First-principles data

According to PBE0-D3(BJ)//ωB97X-D3(BJ), the gas-phase dissociation BPhCl2 → BPhCl + Cl (remark: not checked against measurements) has a BDE at 0 K of 5.17 eV.
According to HSE06 ΔSCF on r2SCAN+rVV10 geometries, a Si atom (in H2ISi; bonded to 2 H and I, and to O of the surface) of reacted SiH2I2 (split into H2ISi (on O and Ti) and I (on Ti)) on bare anatase TiO2(101) (coverage 0.86 per nm²) (remark: not checked against measurements; other products may be lower) has a Si 2p3/2 binding energy shift with respect to Si bound to 2 H and 2 I atoms in gaseous SiH2I2 of -0.93 eV.
According to r2SCAN+rVV10, the Ge(111) surface with each top-layer Ge bonded to one Cl, after 7.2 O/nm² are adsorbed (surface area of 1.25 nm² per cell) (remark: a rebuilt layer, which a real surface needn't reach; from a provisional projection) has a mean O–Ge pair ICOHP for added O located more than 0.6 Å below the topmost of its 2 bonded Ge of -7.48 eV and a mean ICOBI per O–Ge bond for added O coordinated to 2 Ge and lying more than 0.6 Å below at least one of them of 0.77.
According to RPBE//rev-vdW-DF2, the reaction Al(CH3)2Cl* → Al(CH3)Cl* + CH3* on Al/Sc-terminated Al3Sc(111) precovered with 3.0 (Cp) per nm² (2.03 nm² cell) (remark: the surface itself rearranges; may include a further rebuilding of the surface; any barrier to entering the layer is left out) has an E_TS − E(gas-phase reactant) of 1.50 eV.
According to DD-PBE0 on r2SCAN geometries, an extra Ir atom in amorphous Zn2SiO4 (charge +3, Fermi level at mid-gap, mean over cells' lowest sites) (remark: not checked against measurements; a learned potential made the glass) has a dissolution energy with respect to a free Ir atom of -4.88 eV.
At the RPBE//rev-vdW-DF2 level, the reaction HfH(Cp)* → Hf(Cp)* + H* on Hf/N-terminated HfN(100) (remark: this method puts whole depositions too far uphill) shows a ΔE_r (each adsorbed species calculated separately) of 0.42 eV.
According to CCSD(T)//ωB97X-D3(BJ), the Co(CO)3 + Br⁻ channel of DEA to gaseous CoBr(CO)3 (remark: not checked against measurements; some of this molecule's thresholds have a large triples correction; a ground state's spin is unsure; spin-contaminated) has a 0 K thermochemical limit for the reaction of -0.29 eV.
According to TASK, O interstitial near the amorphous ZrO2/amorphous Al2O3 interface (1.2 Å into the amorphous Al2O3 layer from interface #2, charge-0 geometry bonded to 1 Al + 1 O + 1 Zr, charge--2 geometry bonded to 2 Al + 1 Zr) (remark: one site in one model; the defect moves or rebonds away from this site; not converged with the cell's size; its depth differs with its charge; the same calculation in HSE06 missed its lab check) has a thermodynamic charge-state transition energy (0/-2) measured from the valence band top of amorphous ZrO2 of 1.45 eV.
According to HISS, Cl_i in a-In-Ga-Zn-O (In:Ga:Zn = 1:3:6) (averaged over sites) (remark: a learned potential made the glass; not checked against measurements; a lower hop is often missed; one hop doesn't show how mobile it is) has a lowest Cl hopping barrier, q = -1 of 1.41 eV.
At the DFT-PBEsol level, cubic zinc-blende AlN with 4.17% of the cations substituted by Zn and 4.17% by Sn (0 GPa, Al44Zn2Sn2N48 quasirandom supercell, single configuration) (remark: not checked against measurements) shows an energy referenced to the wurtzite polymorph of 46.7 meV per formula unit.
At the harmonic transition-state theory on optB88-vdW//rev-vdW-DF2 level, the reaction Si2H6* → 2 SiH3* on Si-terminated tetragonal MoSi2(112) precovered with 5.6 I per nm² (1.24 nm² cell) (remark: the same calculation in rev-vdW-DF2 missed its lab check on clean surfaces' barriers; the surface itself rearranges; the barrier may be far too high, as the path may not begin at the reactant's lowest pose; the layer rearranges into a higher form than its reference, and a lower one may exist; the search may have missed a lower arrangement of the layer) shows a log10 of the forward rate constant in s⁻¹ at 200 °C of -9.3, a log10 of the forward rate constant in s⁻¹ at 300 °C of -5.7, a log10 of the forward rate constant in s⁻¹ at 400 °C of -3.3 and a log10 k_b (s⁻¹ per site, unit coverages) at 300 °C of -0.4.
According to HSE06 (relaxed in HSE06) + transition-state theory with r2SCAN prefactors, H at an interstitial site in amorphous In-W oxide (In:W = 5:1 at. ratio) (S1 (165-atom structural model)) (remark: a learned potential made the glass; the activation energy is too high, to judge by measurements on In-Ga-Zn oxides) has an Arrhenius E_a of defect diffusivity D, charge +1, 100–400 °C of 1.32 eV and an Arrhenius pre-exponential of the diffusivity as log10(D_0 in cm²/s), q = +1, T = 100–400 °C of -1.2.
According to rev-vdW-DF2, the band of the antisymmetric C-H stretch of CH3 bonded to N (the higher in wavenumber of 2 such; 2 modes per cell) at the reacting site after the step SiMe3(NMe2) → SiMe3* + NMe2* on bare GaAs(110) (1.4 nm² cell) (remark: the product may have lower forms) has a harmonic band position averaged over modes with intensities as weights of 2977 cm-1.
At the transition-state theory on PBEsol level, a single magnesium adatom at the B-type step edge, with its triangular microfacet, on rhodium (111) (remark: the same calculation in r2SCAN+rVV10 missed its lab check on barriers) shows a ledge-diffusion hop rate per path along the step bottom at 25 °C of 7e+07 s⁻¹, a ledge-diffusion hop rate per path along the step bottom at 100 °C of 5.8e+08 s⁻¹, a ledge-diffusion hop rate per path along the step bottom at 250 °C of 6.5e+09 s⁻¹ and a ledge-diffusion hop rate per path along the step bottom at 400 °C of 2.5e+10 s⁻¹.
At the HSE06 ΔSCF level, a C atom (bonded to 1 C at 1.57 Å and 3 Si at 1.91 to 1.96 Å; 1.7 Å from the defect's centre; 5.2 Å into the 4H-SiC from the interface) at a Si vacancy (charge +1; spin moment 1 μB; 5.3 Å into the 4H-SiC from the interface) in a stack of heterostructure of SiO2 on 4H-SiC with (11-20) substrate orientation (remark: atoms' shifts narrowly missed their lab check; one small model of the interface; the mean of any spin-split line; atoms move off their sites) shows a XPS binding-energy shift of C 1s from the same atom's defect-free value of 1.13 eV.
At the rev-vdW-DF2 level, Si3H8 adsorbed on Si-terminated IrSi(011) (axes b < a < c) precovered with 8.9 Cl per nm² (1.57 nm² cell) shows a net atoms-in-molecules (AIM) charge of the adsorbate of 0.03 e, an adsorbate-induced work function change of 0.00 eV and a highest harmonic vibrational frequency of the adsorbate of 2165 cm-1.